Calculated properties

GaAgSSe(0 1 0) (space group Cc, No. 9), film thickness 4.1 Å
functional: PBEsol
CBM depth below vacuum: 3.78 eV

PtSeS, sheet
functional: PBEsol
CBM depth below vacuum: 4.50 eV